First-principles data

Task: estimate the DFT-r2SCAN result for the AlFe2Mo (110) surface (No. 225) (4.1 Å film) (remark: not the ground state; doubtful).
Answer: calculated band gap 0.00 eV

Task: estimate the sX-LDA result for the TlBr (10-10) surface (No. 194) (11.6 Å film).
Answer: electron affinity (EA) 2.64 eV

Task: estimate the DFT-HSE06 result for a (100)-oriented film of TaMg2N3 (about 10 Å thick ({11-20} on the underlying hexagonal axes)).
Answer: electron affinity (EA) 1.66 eV

Q: What does DFT (LDA) give for ZnTe (No. 186) (remark: doubtful: it includes the strain energy of another functional's geometry)?
A: The formation energy per atom is -0.41 eV atom⁻¹.
Experimentally, ZnTe (zincblende (B3), F-43m) has a formation enthalpy of -120 kJ/mol (298 K).

Task: estimate the DFT-PBEsol result for CaCo2B2N (I4/mmm).
Answer: density of states N(E) averaged over approximately EF ± 0.2 eV 0.658 states/eV per atom, spin polarisation in the vicinity of the Fermi level -30.28 %, GH 87.71 GPa, E_VRH 229.2 GPa, elastic stiffness c11 263.8 GPa and elastic stiffness c12 176.8 GPa

Task: estimate the r2SCAN+D3(BJ)-ATM result for Ga substituting for B in Y2Ru2BSi2 (C2/m) (1 in 4).
Answer: density of states N(E) averaged over approximately EF ± 0.4 eV 0.411 states/eV per atom

Q: What does r2SCAN+SOC give for the neutral point defect V(Ba) in PdCa3Ba (No. 221) (40-atom cell)?
A: The density of states N(E) averaged over approximately EF ± 0.4 eV is 0.850 states/eV per atom.

Q: What does DFT-PBEsol give for the ZnCuPdCa (11-20) surface (No. 160) (8.5 Å film)?
A: The density of states N(E) averaged over approximately EF ± 0.2 eV is 0.469 states/eV per atom.

Q: What does r2SCAN-L give for NiAs-type SnIr?
A: The density of states N(E) averaged over approximately EF ± 0.4 eV is 0.417 states/eV per atom.

Q: What does LDA+U give for a two-dimensional structure of CoS2O6F2 (No. 147) (2 layers)?
A: The total magnetic moment per atom is 0.27 Bohr magnetons per atom.

Q: What does DFT-r2SCAN give for the (110) surface of LaYCrN4 (P21/m) (7.6 Å film)?
A: The calculated band gap is 1.67 eV.

Task: estimate the DFT-PBEsol result for the (110) surface of V2FeGa (Ama2) (9.3 Å film).
Answer: calculated band gap 0.00 eV

Task: estimate the DFT-HSE06 result for the SnCd2SiAs4 (100) surface (No. 82) (9.0 Å film).
Answer: surface energy σ 0.71 J/m²

Q: What does DFT-PBEsol give for AuAg5Ti4 (No. 38) (remark: doubtful: the cell and its end members may not have kept one structure)?
A: The ΔH_mix relative to Ti2Au3 (I4/mmm) and Ti2Ag3 (I4/mmm) is -7.037 meV atom⁻¹.

Task: estimate the DFT-r2SCAN result for the (110) surface of MgAgCuIn (F-43m) (6.9 Å film).
Answer: nearest-neighbor distance averaged over all atoms 2.774 Å, distance between the top and bottom atomic planes of the slab 4.972 Å and minimum nearest-neighbour distance 2.700 Å

Q: What does vdW-DF3-opt2 give for TiHfC2 (No. 160)?
A: The density of states N(E) averaged over approximately EF ± 0.4 eV is 0.163 states/eV per atom.